Computed values

the reaction CH3NH2* → CH2NH2* + H* on Si-terminated Mo3Si(110) by harmonic transition-state theory on optB88-vdW//rev-vdW-DF2 (remark: the same calculation in rev-vdW-DF2 missed its lab check on barriers) -> decadic logarithm of the forward rate coefficient in s⁻¹ at 200 °C -2.5, decadic logarithm of the forward rate coefficient in s⁻¹ at 300 °C 0.1, decadic logarithm of the forward rate coefficient in s⁻¹ at 400 °C 1.9, base-10 logarithm of the per-site reverse rate constant in s⁻¹ at 300 °C and unit coverages 3.9, log10 of the reactive sticking probability at 300 °C -6.3
bilayer of a-HfO$_{2}$ on top of a-Al$_{2}$O$_{3}$, O atom (bonded to 1 Al at 1.70 Å and 1 Hf at 1.90 Å with an angle of 148°; 5.2 Å from the defect's centre; 0.6 Å into the amorphous Al2O3 from the interface) at interstitial H (charge -1; 0.1 Å into the amorphous HfO2 from the interface) in a stack by HSE06 ΔSCF (remark: atoms' shifts narrowly missed their lab check; one small model of the interface; includes a wider rearrangement of the stack) -> O 1s chemical shift relative to the same atom in the absence of the defect -0.88 eV
InGaZnO$_{4}$ in a low-density amorphous state at 4.75 g/cm³, Zn atom (neighbours O at 1.80, 1.88 and 2.09 Å; nearest metal Ga at 2.83 Å; 2.53 Å from the defect) at an O vacancy (charge +2; the missing O was bonded to 1 In and 2 Zn; nearest metals In at 2.3 Å, Zn at 2.5 Å, Zn at 2.8 Å, Ga at 3.2 Å and Ga at 3.4 Å) by r²SCAN (remark: such values missed their lab check; a learned potential made the glass) -> ⁶⁷Zn NQCC (C_Q) -48.8 MHz, electric field gradient asymmetry parameter 0.73
perovskite SrHfO$_{3}$ with 1 Mg substituting for Hf and 1 O vacancy per 8 formula units, minimum-energy configuration among those examined, symmetry P1, at zero applied stress by GGA-PBEsol (remark: not checked against measurements) -> frequency of the lowest optical mode at Γ in the 39-atom cell without LO-TO splitting 59 cm^-1, highest zone-centre optical phonon frequency in the 39-atom cell without LO-TO splitting 833 cm^-1
W (Im$\bar{3}$m, no. 229), relaxed shear on the (112) plane in the [$\bar{1}$$\bar{1}$1] direction at a fixed hydrostatic pressure of −2 GPa, stress and strain measured from equilibrium at that pressure by RPBE -> true (Cauchy) shear stress when sheared by 1.4% 2.09 GPa, true (Cauchy) shear stress when sheared by 3.5% 5.08 GPa, true (Cauchy) shear stress when sheared by 7% 9.56 GPa, true (Cauchy) shear stress when sheared by 10.5% 13.1 GPa, true (Cauchy) shear stress when sheared by 14% 15.6 GPa, true (Cauchy) shear stress when sheared by 17.5% 16.4 GPa
monoclinic HfO$_{2}$, oxygen vacancy next to a tin substitutional on hafnium, +1 charge state, spin-1/2, at the O site with 3 Hf neighbors at an average distance of 2.08 Å, near-C1 symmetry by HSE06 (remark: this charge is never the stable one) -> combined contribution of all hafnium atoms to the net spin magnetisation 0.10 electrons, combined contribution of all oxygen atoms to the net spin magnetisation 0.49 electrons, combined contribution of all tin atoms to the net spin magnetisation 0.41 electrons
HfO$_{2}$ in the tetragonal P42/nmc structure with La replacing 12.5% of the cations, charge-balanced by vacancies on 3.12% of the O sites, cell and ions relaxed to zero stress, single Hf$_{28}$La$_{4}$O$_{62}$ SQS cell by LDA (remark: the same calculation in r2SCAN+rVV10 missed its lab check; the tetragonal cell is distorted, and is tetragonal only on average; nearer to cubic than to tetragonal) -> energy above the polar orthorhombic phase (Pca2_1) -25.6 meV per formula unit
CCHCHCHCHC adsorbed on the Mo(110) surface by RPBE//rev-vdW-DF2 (remark: the same calculation in rev-vdW-DF2 missed its lab check) -> energy of formation from CH$_{4}$(g) and H$_{2}$(g) 6.61 eV
h-BN-like Al$_{0.75}$Sc$_{0.25}$N with 16.7% La substitution on the cation sublattice, layers constrained to be planar, cell and ions relaxed to zero stress, single Al$_{28}$Sc$_{12}$La$_{8}$N$_{48}$ SQS cell by LDA (remark: not checked against measurements) -> total energy difference with respect to the wurtzite phase 137.5 meV per formula unit
2H-MoSe$_{2}$ (P6$_{3}$/mmc, no. 194), copper interstitial, using elemental reference phases for the atomic chemical potentials by r²SCAN+rVV10 with HSE06 band edges (remark: a lower state may be missing; not checked against measurements) -> energy of defect formation with the Fermi level at the gap centre 1.15 eV, favored charge state for the Fermi level at the gap center 1 e
wurtzite AlN, hydrogen interstitial next to a boron substitutional on aluminum, charge -1, Cs symmetry, atom: the defect's H, with 1 B and 2 Al as neighbours by r²SCAN -> highest local vibrational mode (LVM) frequency with only this atom allowed to move 2364 cm^-1, Einstein-oscillator wavenumber ν̃_E for one atom vibrating along its second-stiffest axis in an otherwise rigid lattice 1653 cm^-1, Einstein wavenumber along the softest principal axis (all other atoms fixed) 1444 cm^-1
the gas-phase dissociation CHF2⁺ → CHF + F⁺ by ωB97M-V//ωB97X-D3(BJ) (remark: not checked against measurements) -> energy change on dissociation at 0 K 13.62 eV